{"formula": "In5SbAs4", "sg": "R3m, no. 160", "xc": "MACE-MPA-0 (machine-learned potential)", "V/N [Å^3/atom]": 31.0}
{"formula": "YSc2Al2N5", "sg": "R3m, no. 160", "case": "R3m ordered phase, 30% dissimilar pairs", "xc": "GGA-PBEsol", "E_form [eV per atom]": -1.63}